Simulation summary

- Ir₂RuCr [P4/mmm]: MACE-MPA-0 (machine-learned potential) softest optical mode frequency at q = 0 (negative if unstable) 107.1 1/cm
- ordered Cd₀.₈Hg₀.₂Se [I4/mmm]: PET-OMat-S (machine-learned potential) softest optical mode frequency at q = 0 (negative if unstable) 26.22 1/cm
- Cu₂NiBa [R3̄m]: HSE06 softest optical mode frequency at q = 0 (negative if unstable) 47.27 1/cm
- Co2Ga3 [P-3m1]: SevenNet-0 (machine-learned potential) softest optical mode frequency at q = 0 (negative if unstable) 114.9 1/cm